Simulation summary

Within r²SCAN, Ti incorporated on the Mo sublattice (Ti_{Mo}) in 2H-MoS2 (2H phase, at the experimental lattice parameters, q = 0) (remark: such values missed their lab check, which had only other elements) is found to have an initial-state S 2p BE shift vs. the perfect crystal (avg. of 6 atoms, 2.4 Å from defect center) of -0.57 eV, an initial-state Mo 3d BE shift vs. the perfect crystal (avg. of 6 atoms, 3.2 Å from defect center) of -0.22 eV and an initial-state S 2p BE shift vs. the perfect crystal (avg. of 3 atoms, 4.0 Å from defect center) of -0.15 eV.